Simulation summary

vdW-DF-cx gives a substitutional As impurity at the S site (site 6 of 6) in triclinic Mo₃ReS₆Te₂ (P1) (1 in every 12 substituted) a density of states N(E) averaged over approximately EF ± 0.4 eV of 0.234 states/eV per atom.

HSE06 gives a substitutional Li impurity at the Si site in gupeiite (Fe₃Si) (1 in every 8 substituted) a density of states N(E) averaged over approximately EF ± 0.4 eV of 0.399 states/eV per atom, an electron spin polarization in an energy window around EF of -42.87 % and a largest on-site spin moment of 3.083 μ_B.

PBEsol predicts that a neutral Pt-on-Au antisite in Pt2Au2Cu3 (P-1) (28-atom cell) has a density of states N(E) averaged over approximately EF ± 0.4 eV of 0.492 states/eV per atom.

HSE06 predicts that a substitutional Co impurity at the Pd site (5-fold site) in orthorhombic Ca₂Pd₃AgSb₄ (C222) (1 in every 9 substituted) has a density of states N(E) averaged over approximately EF ± 0.4 eV of 0.325 states/eV per atom.

r²SCAN predicts that monoclinic TaNb₃Ru₅Co (Cm) has a density of states N(E) averaged over approximately EF ± 0.4 eV of 0.590 states/eV per atom and a mixing enthalpy with respect to C2/m Nb₄Ru₅Co and C2/m Ta₄Ru₅Co of -2.683 meV atom⁻¹.

r2SCAN+rVV10 gives an As substitutional (site 2 of 2) in 4H-Ag (P6₃/mmc) (1 in every 36 substituted) a density of states N(E) averaged over approximately EF ± 0.4 eV of 0.268 states/eV per atom.

vdW-DF3-opt1 gives Sb substituting for Sn (site 1 of 6) in Sn3Ge2 (C2) (1 in 18) a density of states N(E) averaged over approximately EF ± 0.4 eV of 0.163 states/eV per atom.

rev-vdW-DF2 predicts that TaW3S3Se5 (P3m1) has a density of states N(E) averaged over approximately EF ± 0.4 eV of 0.225 states/eV per atom.

PBEsol gives orthorhombic Ca₆AgGa₅ (Cmmm) a density of states N(E) averaged over approximately EF ± 0.4 eV of 0.503 states/eV per atom, a GH of 27.18 GPa, a polycrystalline Young's modulus (Hill) of 67.18 GPa, a polycrystalline Poisson's ratio ν (Hill average) of 0.236, a longitudinal wave velocity of the polycrystalline aggregate of 4.391 km s⁻¹ and a transverse wave speed cT in a polycrystalline solid of 2.583 km s⁻¹.

MS-B86bl gives a substitutional Bi impurity at the Pd site in tetragonal PdNiGe (P4/nmm) (1 in every 8 substituted) a density of states N(E) averaged over approximately EF ± 0.4 eV of 0.404 states/eV per atom.

r2SCAN+SOC gives a substitutional Si impurity at the Al site (next to 9 Al and 3 Ga) in rhombohedral Ag₃Ga₂Al₆ (R3̄m) (1 in every 24 substituted) a density of states N(E) averaged over approximately EF ± 0.4 eV of 0.323 states/eV per atom.

HISS gives ScRuGa5 (P4/mmm) a density of states N(E) averaged over approximately EF ± 0.4 eV of 0.294 states/eV per atom.

rev-vdW-DF2 predicts that a substitutional Sb impurity at the Pb site (6-fold site) in rhombohedral Pd₃Pb₂Se₂ (R3̄m) (1 in every 8 substituted) has a density of states N(E) averaged over approximately EF ± 0.4 eV of 0.362 states/eV per atom.

PBEsol gives a neutral native O interstitial in orthorhombic MnO₂ (Pnnm) (24 atoms per supercell) a density of states N(E) averaged over approximately EF ± 0.4 eV of 0.273 states/eV per atom, a total spin magnetic moment of the cell of 0.072 μ_B and a largest on-site spin moment of 2.257 μ_B.

LDA predicts that orthorhombic YTiCu₆ (Pmm2) has a density of states N(E) averaged over approximately EF ± 0.4 eV of 0.589 states/eV per atom.

PBEsol predicts that orthorhombic Ti₂Rh₅Si (Pbam) has a density of states N(E) averaged over approximately EF ± 0.4 eV of 0.407 states/eV per atom.

SOGGA11 gives a substitutional Zn impurity at the Cu site (next to 12 Co, 3 Cu and 1 Nb) in monoclinic TiNbCo₈Cu₂ (Cm) (1 in every 6 substituted) a density of states N(E) averaged over approximately EF ± 0.4 eV of 1.484 states/eV per atom, an electron spin polarization in an energy window around EF of -33.84 %, a total spin magnetic moment of the cell of 18.62 μ_B and a largest on-site spin moment of 1.192 μ_B.

r²SCAN predicts that orthorhombic V₃Cu₂ (Fmmm) has a density of states N(E) averaged over approximately EF ± 0.4 eV of 0.725 states/eV per atom.

HSE06 predicts that a neutral native N interstitial in monoclinic ZrTiN (C2/m) (36 atoms per supercell) has a density of states N(E) averaged over approximately EF ± 0.4 eV of 0.407 states/eV per atom.

r²SCAN predicts that a substitutional Ni impurity at the Al site in cubic MoAl₁₂ (Im3̄) (dopant: Ni, 8.33%) has a density of states N(E) averaged over approximately EF ± 0.4 eV of 0.463 states/eV per atom.

HSE06 gives a neutral B vacancy in Ti2TaB6 (P-31m) (27-atom cell) a density of states N(E) averaged over approximately EF ± 0.4 eV of 0.117 states/eV per atom.

SOGGA11 gives Y2PdGa7 (C222) a density of states N(E) averaged over approximately EF ± 0.4 eV of 0.300 states/eV per atom.

r²SCAN predicts that a substitutional Nb impurity at the W site (next to 11 Pd and 1 W) in orthorhombic W₃Pd₁₃ (Amm2) (1 in every 6 substituted) has a density of states N(E) averaged over approximately EF ± 0.4 eV of 0.705 states/eV per atom.

PBEsol gives a substitutional Zr impurity at the Ta site in hexagonal Ta₂W₂MoN₅ (P6̄m2) (1 in every 8 substituted) (remark: doubtful: the cells may differ in a second way, such as a distortion that only some of them made, so their differences needn't come from the stated change) a density of states N(E) averaged over approximately EF ± 0.4 eV of 0.316 states/eV per atom.